crystal; system; theory; remark; core-level O 1s binding energy (from the vacuum level of the adsorbate-free surface, calibrated to one measured line) [eV]; core-level O 1s binding-energy shift (relative to the substrate's own line) [eV]
siloxane-terminated α-quartz SiO2(0001) surface; "surface O atom (bonded to Si, and to Hf of the adsorbate; 1.5 Å above the adsorbate-free surface's top heavy atom) beside the adsorbed product of the step Hf(NEtMe)4 → Hf(NEtMe)3* + NEtMe*, adsorbed at an areal density of 0.70/nm²"; PBEsol ΔSCF on r²SCAN+rVV10 geometries; "its lab check passed, but had no case like this; the product may have lower forms"; 535.70; -2.58